Calculated properties

[WC] La8Co3Pd (space group R-3m) (remark: doubtful: it includes the strain energy of another functional's geometry): excess enthalpy over a mechanical mixture of R-3m La2Pd and R-3m La2Co = -8.337 meV atom⁻¹
[PBEsol] rhombohedral La8CoPd3 intermetallic (space group R-3m, #166) (remark: doubtful: the cell and its end members may not have kept one structure): excess enthalpy over a mechanical mixture of R-3m La2Pd and R-3m La2Co = -6.854 meV atom⁻¹